Simulation summary

We ran r²SCAN on a defect pair of a nitrogen interstitial and carbon-site phosphorus (N_{i}–P_{C}) in 4H-SiC (#186) (4H polytype, charge 0, C1 symmetry, atom: the defect's N, with 1 C and 3 Si as neighbours) and found that its maximum eigenvalue of the atom's 3×3 on-site Hessian block (all other atoms frozen) is 62.9 eV/Å², its second-largest eigenvalue of the single-atom Hessian (all other atoms frozen) is 23.0 eV/Å² and its minimum principal value of the onsite force-constant tensor Φii (all other atoms clamped) is 4.74 eV/Å².